Computed values

interstitial H near the a-Al2O3/a-In3GaZn2O8 interface, 2.8 Å into the amorphous In3GaZn2O8 from interface 1, bonded to 1 O at charge +1, bonded to 1 In + 1 Zn at charge -1 / hybrid DFT (HSE06) (remark: one site in one model; one charge is only metastable; the glass itself may hold the carrier; its depth differs with its charge; this method missed its lab check) / (+1/-1) charge transition level above the a-In3GaZn2O8 VBM: 3.14 eV / Ec − E(+1/-1), amorphous In3GaZn2O8: -0.87 eV / (+1/-1) charge transition level above the a-Al2O3 VBM: 2.98 eV / Ec − E(+1/-1), amorphous Al2O3: 2.45 eV